BiNaO3 in P-31c was studied in DFT-HSE06, where its magnetic moment equals 0.00 μB per atom.

Within DFT-r2SCAN, Ru50Re9Ca in Pm is found to have a magnetic moment of 0.00 μB per atom.

ScH2Br in R-3m was studied in DFT-r2SCAN, where its magnetic moment equals 0.00 μB per atom.

Within r²SCAN+rVV10, TlLi2NaP2O7 in C2221 is found to have a magnetic moment of 0.00 μB per atom.

PdHfLi in I4mm was studied in DFT-r2SCAN, where its magnetic moment equals 0.00 μB per atom.

ReMo2Ba2KO12 in C2/c was studied in DFT-r2SCAN, where its magnetic moment equals 0.00 μB per atom.

Within DFT-r2SCAN, Ir2GaO6 in P42/mnm (remark: the magnetic order is undecided) is found to have a magnetic moment of 0.00 μB per atom.

Y2Se3 in Immm was studied in DFT-r2SCAN, where its magnetic moment equals 0.00 μB per atom.

Within r²SCANh, Sn6Ge16IrTaO48 in P1 is found to have a magnetic moment of 0.00 μB per atom.

Hf6Pd7Al16 in Fm-3m was studied in DFT-r2SCAN, where its magnetic moment equals 0.00 μB per atom.

Within r²SCAN+rVV10, W2Te3Se in P-6m2 is found to have a magnetic moment of 0.00 μB per atom.

Within r²SCAN+rVV10, HfBaTe3 in Pnma is found to have a magnetic moment of 0.00 μB per atom.